Computed values

Calculations on a Si vacancy near the interface of SiO2 on 4H-SiC(11-20) (5.3 Å into the 4H-SiC from interface 1, at a site bonded to 4 C) with HSE (remark: one site in one model; this method missed its lab check) yield an optical transition level for charge -2 → -3 above EV of 4H-SiC of 3.10 eV, an E_relax after vertical transition (-2 → -3) of 0.35 eV, an optical transition level for charge -3 → -2 above EV of 4H-SiC of 2.42 eV, an E_relax after vertical transition (-3 → -2) of 0.34 eV and a ΔQ = (Σ mi ΔR_i²)^½ between charge states -2 and -3 of 0.9 amu^½ Å.

With HSE, we obtain for the hydrogen interstitial (H_i) in the vicinity of the Al2O3–4H-SiC(0001) interface (5.1 Å from interface 2 into the 4H-SiC, C-face (000-1) 4H-SiC in contact with Al2O3, 1×C + 1×Si bonds for Q = +1, 3×Si bonds for Q = -1) (remark: one site in one model; a metastable level; this method missed its lab check; includes rebonding) an optical transition level for charge -1 → 0 above EV of 4H-SiC of 0.54 eV, an E_relax after vertical transition (-1 → 0) of 0.70 eV and a ΔQ = (Σ mi ΔR_i²)^½ between charge states 0 and -1 of 4.8 amu^½ Å.